Simulation summary

When gaseous ZnH(NH2) (name: amidohydridozinc) is calculated with ωB97X-D3(BJ), the ZPE is 0.834 eV, the min. harmonic vib. freq. is 268 1/cm and the highest harmonic vibrational frequency is 3688 1/cm.